Calculated properties

crystal; symmetry; theory; remark; E_form [eV atom⁻¹]
alpha-Sn4Ir; -; DFT (PBEsol); -; -0.25
Hf2Pt2SSe7; P3m1; DFT-LDA; doubtful: it includes the strain energy of another functional's geometry; -0.90
In2B4PSb5; P3m1; DFT (r2SCAN); -; 0.31
CdBe3S4; P-43m, No. 215; hybrid DFT (HSE06); -; -0.95
Pb3GeO; Pm-3m; DFT (r2SCAN); -; -0.18
RhCaN; P4_2/mmc, No. 131; TPSS; -; -0.54
SnAl2GaLa2; Ama2, No. 40; MS-PBEl; doubtful: it includes the strain energy of another functional's geometry; -0.66
Co3Ni2; I4/mmm, No. 139; DFT (PBEsol); -; 0.00